{"compound": "initially bare NbN(100), after replacing 2.6 N per nm² by 3 Cl each", "system": "0.78 nm² cell", "method": "r2SCAN+rVV10", "remark": "from a provisional projection", "mean ICOHP of the intact back bonds to N before the modification (surface Nb bonded to 1 Cl of the added atoms) [eV]": -3.80, "mean ICOHP of the intact back bonds to N after the modification (surface Nb bonded to 1 Cl of the added atoms) [eV]": -3.62}
{"compound": "β-Si3N4(10-10) with 4.5 NH2 and 4.5 NH per nm², after adsorbing 6.0 HCl per nm²", "system": "1.32 nm² cell", "method": "r2SCAN+rVV10", "remark": "from a provisional projection", "mean ICOHP of the intact back bonds to N before the modification (surface Si bonded to 1 Cl of the added atoms) [eV]": -8.15, "mean ICOHP of the intact back bonds to N after the modification (surface Si bonded to 1 Cl of the added atoms) [eV]": -8.37}
{"compound": "initially bare TiN(100), after adsorbing 1.4 S per nm²", "system": "0.71 nm² cell", "method": "r2SCAN+rVV10", "remark": "a rebuilt layer, which a real surface needn't reach; from a provisional projection", "mean ICOHP of the intact back bonds to N before the modification (surface Ti bonded to 1 S of the added atoms) [eV]": -3.38, "mean ICOHP of the intact back bonds to N after the modification (surface Ti bonded to 1 S of the added atoms) [eV]": -2.92}
{"compound": "HCl-modified AlN(0001) (8.0 HCl adsorbed per nm², top Al initially 75% NH2-capped and 25% NH3-capped)", "system": "surface area of 1.00 nm² per cell", "method": "r2SCAN+rVV10", "remark": "from a provisional projection; the polar slab has an unscreened field", "mean ICOHP of the intact back bonds to N before the modification (surface Al bonded to 1 Cl of the added atoms) [eV]": -5.56, "mean ICOHP of the intact back bonds to N after the modification (surface Al bonded to 1 Cl of the added atoms) [eV]": -5.63}
{"compound": "GaN(10-10):NH2,H (one NH2 per top Ga, one H per top N) with 2.0 NH2 nm⁻² → Br", "system": "surface area of 0.99 nm² per cell", "method": "r2SCAN+rVV10", "remark": "from a provisional projection", "mean ICOHP of the intact back bonds to N before the modification (surface Ga bonded to 1 Br of the added atoms) [eV]": -5.46, "mean ICOHP of the intact back bonds to N after the modification (surface Ga bonded to 1 Br of the added atoms) [eV]": -5.71}
{"compound": "S/ZrN(100) with 19.1 S atoms nm⁻² adsorbed on the originally clean surface", "system": "surface area of 0.84 nm² per cell", "method": "r2SCAN+rVV10", "remark": "a rebuilt layer, which a real surface needn't reach; from a provisional projection; the slab may be too thin", "mean ICOHP of the intact back bonds to N before the modification (lifted surface Zr bonded to 4 S of the added atoms) [eV]": -3.28, "mean ICOHP of the intact back bonds to N after the modification (lifted surface Zr bonded to 4 S of the added atoms) [eV]": -5.37}